Gd1 I6 K1 Na2 (space group R3); r²SCAN+rVV10 (remark: the magnetic order is undecided); maximum local magnetic moment 7.00 Bohr magnetons; μ_0M_s 0.20 T; energetic preference for ferromagnetism over the lowest-lying alternative ordering 0.0 meV per magnetic atom
Ni3 Pt4 Zn1 (space group I4/mmm); r²SCAN; maximum local magnetic moment 1.01 Bohr magnetons; μ_0M_s 0.41 T; absolute value of the spin polarization at E_F 52 %; energetic preference for ferromagnetism over the lowest-lying alternative ordering 17 meV per magnetic atom
Al1 Co4 Mn3 (space group I4/mmm); r²SCAN+rVV10; maximum local magnetic moment 2.99 Bohr magnetons; μ_0M_s 1.55 T; absolute value of the spin polarization at E_F 92 %; energetic preference for ferromagnetism over the lowest-lying alternative ordering 100 meV per magnetic atom
BiMn2O6 (space group P-31m); r²SCAN+rVV10; maximum local magnetic moment 2.37 Bohr magnetons; μ_0M_s 0.62 T; absolute value of the spin polarization at E_F 26 %; energetic preference for ferromagnetism over the lowest-lying alternative ordering 4 meV per magnetic atom
B5 Co1 Nd1 O10 (space group P21/c); r²SCAN+U (remark: 4f moments left out; the magnetic order is undecided); maximum local magnetic moment 2.63 Bohr magnetons; μ_0M_s 0.22 T; energetic preference for ferromagnetism over the lowest-lying alternative ordering 0.0 meV per magnetic atom
MnSb2S4 (space group Pnma); r²SCAN+rVV10; maximum local magnetic moment 4.25 Bohr magnetons; μ_0M_s 0.00 T; energetic preference for ferromagnetism over the lowest-lying alternative ordering -20 meV per magnetic atom
C1 N1 Pt2 V4 (space group P-3m1); r²SCAN (remark: the magnetic order is undecided); maximum local magnetic moment 0.38 Bohr magnetons; μ_0M_s 0.00 T; absolute value of the spin polarization at E_F 0.00 %; energetic preference for ferromagnetism over the lowest-lying alternative ordering -1 meV per magnetic atom
Os1 Ru1 V2 (space group Fm-3m); r²SCAN; maximum local magnetic moment 0.87 Bohr magnetons; μ_0M_s 0.33 T; absolute value of the spin polarization at E_F 71 %; energetic preference for ferromagnetism over the lowest-lying alternative ordering 48 meV per magnetic atom